non-crystalline Al₂O₃ with 7.2 surface OH groups per square nanometer, reaction C6H5O* + H* → phenol at a full inhibitor layer of phenol (bound by phenol + OH* → C6H5O* + H2O; 3.6 per nm²), 1.11 nm² surface unit cell by r2SCAN+rVV10 (remark: this method missed its lab check on layers' densities and losses; one patch of a glass that a learned potential made; the slab has a lower form) -> activation energy (E_act) 0.54 eV, ΔEr (products adsorbed on the surface) 0.34 eV, reaction energy ΔE, products fully separated 1.21 eV, product desorption energy 0.87 eV
H-terminated Si(111) (one H per surface Si atom), etch step (*Si)2Si(OH)2 + H2O(g) → (*Si)Si(OH)3 + *SiH (H2O breaking the Si-Si back bond; once the site has reacted with 1 H2O), 1.15 nm² supercell by RPBE//r2SCAN+rVV10 (remark: r2SCAN+rVV10 missed its lab check on barriers) -> reaction barrier measured from the adsorbed initial state 1.57 eV, E(TS) − E(separated reactants) 1.34 eV, ΔE‡_rev 1.53 eV
(101) surface of α-cristobalite SiO₂ with a single-silanol density of 4.9 nm⁻², etch step (*O)3Si(NH2) + H2O(g) → (*O)3Si(OH) + NH3(g) (H2O replacing NH2), 1.63 nm² supercell by HSE06-D3(BJ)//r2SCAN+rVV10 with a CCSD(T) cluster correction (remark: r2SCAN+rVV10 missed its lab check on barriers) -> reaction barrier measured from the adsorbed initial state 1.65 eV, E(TS) − E(separated reactants) 0.97 eV, reverse barrier from the adsorbed products 1.52 eV
pristine monoclinic HfO₂(001), etch step *OH + *OH → *O + H2O(g) (H2O forming from OH and a neighbouring OH; once the site has reacted with 2 HBr), surface unit cell of 1.06 nm² by rev-vdW-DF2//r2SCAN+rVV10 (remark: not checked against measurements; the initial surface may have a lower form; the surface is metastable, as it has a lower form) -> ΔE‡ 1.28 eV, overall activation barrier including product desorption (maximum energy increase from any state to a subsequent one) 1.66 eV